Calculated properties

The reaction O-H* + GaEt3 → O-GaEt2* + C2H6 (first ligand exchange) on α-Al₂O₃(0001), hydroxylated, 15.3 bridging OH groups/nm² (periodic surface cell, 1.37 nm²) was studied in ωB97M-V//r2SCAN+rVV10 (remark: not checked against measurements), where its reactant adsorption energy (negative if bound) equals -1.32 eV, its reaction energy after desorption of the gaseous product, relative to the separated reactants equals -1.61 eV, its reaction energy for the lowest-energy site found, between separated reactants and separated products equals -1.70 eV, its energy change from separated reactants to products still adsorbed on the surface equals -1.96 eV and its energy of desorption of the gaseous product equals 0.36 eV.

Within ωB97M-V//ωB97X-D3(BJ), the gas-phase dissociative ionization e⁻ + Si(SiH3)F2 → SiF2⁺ + SiH3 + 2 e⁻ (remark: not checked against measurements) is found to have a minimum energy thermochemically required for the reaction at 0 K of 11.84 eV.

the gas-phase reaction Ru(EtCp)(dmpd) + H2O → Ru(EtCp)(OH) + Hdmpd (dmpd: 2,4-dimethylpentadienyl) was studied in r2SCAN-D4//PBE0-D3(BJ) (remark: not checked against measurements), where its ΔH(298 K) of reaction equals 179.1 kJ/mol.

A C atom (bonded to O and 2 C; one of 2 alike) of intact adsorbed acetylacetone (enol) on OH-terminated amorphous HfO₂ (6.7 OH nm⁻²) (adsorbate coverage of 0.84 per nm²) was studied in r2SCAN ΔSCF on r2SCAN+rVV10 geometries (remark: not checked against measurements; one small patch, and a learned potential made the glass), where its initial-state part of the C 1s shift (relative to C bonded to O and 2 C in gaseous Hacac, 1.25, 1.43 and 1.50 Å from its heavy neighbours) equals 0.85 eV.

Within r2SCAN-D4//ωB97X-D3(BJ), the gas-phase silylation AlF3 + SiH2Cl2 → Al(SiHCl2)F2 + HF (remark: not checked against measurements) is found to have a molar reaction enthalpy ΔrH at T = 298 K of 175.9 kJ/mol.

CHNH* → CH* + NH* on Si/Ti-terminated Ti₅Si₃(0001) was studied in harmonic transition-state theory on RPBE//rev-vdW-DF2 (remark: its magnetic state may differ from rev-vdW-DF2's; the program warned about an electronic state), where its 200 °C forward rate constant, log10(k/s⁻¹) equals 3.4, its 300 °C forward rate constant, log10(k/s⁻¹) equals 5.2 and its 400 °C forward rate constant, log10(k/s⁻¹) equals 6.4.

The reaction Hf(NEtMe)4 → Hf(NEtMe)3* + NEtMe* (Hf(NEtMe)4 = tetrakis(ethylmethylamido)hafnium) at a full inhibitor layer of (dimethylamino)trimethylsilane (bound by SiMe3(NMe2) → SiC5H14N* + ½ H2; 1.9 per nm²) on clean Ru(0001) (in-plane cell area 1.57 nm², pressure of the gas 10 Pa) was studied in transition-state theory on r2SCAN+rVV10 (remark: not checked against measurements; from a constrained structure, not a true saddle; the inhibitors move aside, over an unknown barrier; the product can fall back, so it assumes a further step that takes 1 s; with estimated vibrations), where its common logarithm of the net per-site reaction rate in s⁻¹ at 150 °C, competition from other reactions ignored equals -29.7, its common logarithm of the net per-site reaction rate in s⁻¹ at 250 °C, competition from other reactions ignored equals -27.9 and its common logarithm of the net per-site reaction rate in s⁻¹ at 350 °C, competition from other reactions ignored equals -26.7.

H at a Σ = 11 (332)[11̄0] symmetric tilt GB in body-centred cubic Mo (one impurity atom per 0.93 nm²) was studied in r2SCAN (remark: this method missed its lab check), where its segregation energy at the most stable site, relative to an interstitial site in bulk Mo (negative = favorable segregation) equals -0.83 eV.

Within ωB97M-V/SMD//B3LYP-D4, B–O bond cleavage in the borosilicate glass cluster model [B(OH)F₂-OSiH₃]⁻ by OH⁻ in aqueous solution (3 additional explicit water molecules, 1 M etchant, dissociative pathway) (remark: this method missed its lab check; the change with temperature is unreliable; continuum solvation is poor at so high a charge) is found to have a ΔG‡ at 80 °C (maximum rise in G from the reactants or any prior minimum) of 103.0 kJ/mol and a log10(k_Eyring/s⁻¹) per bond at 80 °C with 1 mol/L etchant of -2.4.

Within HSE06, Ge on As's site in zinc-blende AlAs (F-43m) is found to have a nearest-neighbor Ge-Al distance (charge state +1) of 2.48 angstrom, a Δr(Ge) from the lattice site, q = +1 of 0.09 angstrom, a nearest-neighbor Ge-Al distance (charge state 0) of 2.44 angstrom and a Δr(Ge) from the lattice site, q = 0 of 0.08 angstrom.

Within optB88-vdW//rev-vdW-DF2, the reaction Mo(NH)(CO)2* → Mo(NH)(CO)* + CO* on Mo/N-terminated β-Mo2N(001) (remark: this method puts whole depositions too far uphill) is found to have an energy of reaction with all species adsorbed separately of 0.04 eV.

Within HSE06, a dangling bond on a Si atom with two Si-Ge bonds and one Si-O bond near the interface of a HfO₂/SiO₂ gate stack on Si₀.₇₅Ge₀.₂₅(001) pseudomorphically strained to Si (0.4 Å into the Si0.75Ge0.25 from interface 4, the lower (001) face of Si0.75Ge0.25 against SiO2, total charge +1, reaction: Si-H + H on an anion → bare Si + H2) (remark: one path at one site in one model; the reactants have a lower arrangement; this method missed its lab check) is found to have a forward reaction barrier of 0.88 eV and a reaction energy, ΔE of 0.30 eV.